Calculated properties

Task: estimate the r2SCAN result for an OsSTe(111) slab (P213, cubic) (remark: may be polar).
Answer: surface energy 1.37 J/m²

Task: estimate the PBEsol result for a Bi2Pt3Sb(110) slab (Cmcm, orthorhombic).
Answer: surface energy 0.79 J/m²

Q: What does r2SCAN give for an Al4BaLa3O12(310) slab (Im-3m, cubic)?
A: The surface energy is 1.27 J/m².

Q: What does r2SCAN+rVV10 give for a N2TeZr2(10-10) slab (P63/mmc, hexagonal)?
A: The surface energy is 1.05 J/m².

Task: estimate the r2SCAN result for a Ba3Mg4Si4(121) slab (Immm, orthorhombic).
Answer: surface energy 0.72 J/m²

Q: What does r2SCAN give for a Cu5InSe8Si2(13-1) slab (C2, monoclinic) (remark: may be polar)?
A: The surface energy is 0.37 J/m².

Q: What does r2SCAN give for a Ba5O9Sn2(201) slab (C2, monoclinic) (remark: may be polar)?
A: The surface energy is 0.65 J/m².

Task: estimate the r2SCAN+rVV10 result for a Cs2Nd2SSe3(0001) slab (R-3m, rhombohedral).
Answer: surface energy 0.49 J/m²

Task: estimate the r2SCAN result for a Co16Fe10Ga13NbNi8(001) slab (Pmm2, orthorhombic).
Answer: surface energy 1.42 J/m²

Task: estimate the r2SCAN+rVV10 result for the (10-10) surface of KTaTe2 (P63/mmc).
Answer: surface energy 0.46 J/m²

Task: estimate the r2SCAN+U+rVV10 result for a BCu3O5(10-1) slab (P21/c, monoclinic).
Answer: surface energy 1.01 J/m²

Task: estimate the r2SCAN result for an O7Sc2Ti2(021) slab (C2/m, monoclinic).
Answer: surface energy 1.12 J/m²

Task: estimate the r2SCAN result for a CaP2Pd2Tb(0001) slab (P63/mmc, hexagonal).
Answer: surface energy 1.24 J/m²

Q: What does r2SCAN give for a Cu2GePd5(201) slab (Pbam, orthorhombic)?
A: The surface energy is 1.44 J/m².

Task: estimate the r2SCAN result for a S16V11(001) slab (P-1, triclinic).
Answer: surface energy 0.48 J/m²

Task: estimate the r2SCAN result for a S2Zr9(112) slab (I41/amd, tetragonal).
Answer: surface energy 1.63 J/m²